Simulation summary

compound & symmetry & method & result \\
\hline
Hf4AuC2As & P-6m2 & DFT (r2SCAN) & states at the Fermi level 0.41 per eV per atom \\
CuZr$_2$As$_4$ & P$\bar{4}$m2 & DFT (r2SCAN) & mean Bader basin volume (Zr) 14.0 Å³; mean Bader basin volume (Cu) 14.1 Å³; mean Bader basin volume (As) 21.9 Å³ \\
Sr2MnMoO6 & P1 & r2SCAN+U & formation energy -2.64 eV/atom \\
Ir$_2$VTaSi$_2$ & Pm & DFT (r2SCAN) & energy above hull 67 meV/atom; cohesive energy 6.81 eV/atom; density 11.33 g/cm³; formation energy with spin-orbit coupling -0.775 eV/atom \\
V$_4$Cu$_3$Se$_8$ & Cm & DFT (r2SCAN) & electrons per atom (filled shells, Cu 3d) 9.7; band centre from the Fermi level (filled shells, Cu 3d) -2.41 eV; electrons per atom (filled shells, V 3d) 3.7; band centre from the Fermi level (filled shells, V 3d) -1.81 eV; electrons per atom (filled shells, Se 4p) 4.7; band centre from the Fermi level (filled shells, Se 4p) -3.41 eV \\
Au$_8$Pd$_4$Ca & I4/mmm & DFT (r2SCAN) & electrons per atom (filled shells, Pd 4d) 9.4; band centre from the Fermi level (filled shells, Pd 4d) -2.43 eV; electrons per atom (filled shells, Au 5d) 9.8; band centre from the Fermi level (filled shells, Au 5d) -4.00 eV \\
La2Cu4AsP3 & P-4m2 & DFT (r2SCAN) & colour CIELAB (L*) 75; colour CIELAB (a*) 0.00; colour CIELAB (b*) -3; colour CIELAB (C*) 3 \\
Zn$_4$PtRhLa$_2$ & Amm2 & DFT (r2SCAN) & mean Bader charge (La) 1.44 e; mean Bader charge (Rh) -1.12 e; mean Bader charge (Pt) -1.39 e; mean Bader charge (Zn) -0.09 e \\
Sn$_2$CaCs$_3$Br$_9$ & P$\bar{3}$m1 & r2SCAN+rVV10 & field gradient Vzz (Ca) 0.023 ×10²¹ V/m²; field gradient's asymmetry (Ca) 0.00; quadrupole coupling size (Ca) 0.023 MHz; highest NQR line (Ca) 0.005 MHz; field gradient Vzz (Sn) 0.052 ×10²¹ V/m²; field gradient's asymmetry (Sn) 0.00 \\
Mn5Ge3Br16 & Cm & r2SCAN+U+rVV10 & nearest neighbours (Mn–Br) 2.66 Å; nearest neighbours (Ge–Br) 2.76 Å \\
SnBiSbO$_6$ & P$\bar{3}$1c & DFT (r2SCAN) & bulk modulus 146 GPa \\
Ag$_3$AsS$_4$ (silver tetrathioarsenate) & Pmn2$_1$ & DFT (r2SCAN) & bulk modulus 47 GPa \\
C$_9$H$_{10}$ClCuNO$_3$P & P$\bar{1}$ & r2SCAN+rVV10 & mean Bader charge (Cl) -0.67 e \\
C$_9$H$_{11}$BrN$_2$O$_3$ & P$\bar{1}$ & r2SCAN+rVV10 & elastic constant (C45) 1.9 GPa; elastic constant (C46) 0.4 GPa; elastic constant (C56) 0.8 GPa \\
Al$_{12}$V & Im$\bar{3}$ & DFT (r2SCAN) & plasma frequency 4.09 eV; rms Fermi velocity 5.14 ×10⁵ m/s; resistivity times mean free path 16.5 ×10⁻¹⁶ Ω m²; spin polarisation of current -8 % \\
MnNa$_2$H$_9$ & P$\bar{6}$2m & DFT (r2SCAN) & electron mass (in the ab plane) 5.6 m_e; electron mass (along c) 2.1 m_e \\